First-principles data

HSE06 predicts that HfZrAl (space group P63/mmc) has an E_form of -0.34 eV per atom.
LDA gives GaIn2Mg3(0 1 0) (space group Cmmm, No. 65) (film 20.4 angstroms in thickness) a DOS within ~0.2 eV of E_F of 0.413 states/eV per atom.
HSEsol predicts that Hg2Cd2MgS5(1 0 0) (space group Imm2, No. 44) (film 4.1 angstroms in thickness) has an ionisation energy of 6.34 eV.
r2SCAN gives the (11-20) surface of MoRu4Co (space group P-6m2) (4.0 Å film) an E_surf of 2.90 J m-2.
r2SCAN+D3(BJ)-ATM predicts that the neutral O interstitial in Hf5SSe9 (space group P3m1, No. 156) (45-atom simulation cell) has a calculated widest DOS gap near the Fermi level E_F of 0.475 eV and a calculated E_LUMO − E_HOMO of 0.475 eV.
PBEsol predicts that NiCoFe3Mn(1 1 0) (space group P4mm, No. 99) (film 5.2 angstroms in thickness) (remark: doubtful) has an average nearest-neighbor distance ⟨d_NN⟩ of 2.400 Å, a film thickness (nucleus to nucleus) of 3.660 Å and a separation of the closest pair of atoms of 2.337 Å.
r2SCAN+rVV10 predicts that InAgMg2Se4(0 1 0) (space group Cm, No. 8) (film 4.3 angstroms in thickness) has an E_surf of 0.46 J m-2.
r2SCAN gives TiBaO3 (space group C2/m, No. 12) a calculated widest DOS gap near the Fermi level E_F of 4.139 eV and a calculated E_LUMO − E_HOMO of 4.139 eV. Experiment gives TiBaO3 (perovskite, P4mm) a band gap of 3.3 eV (approximate).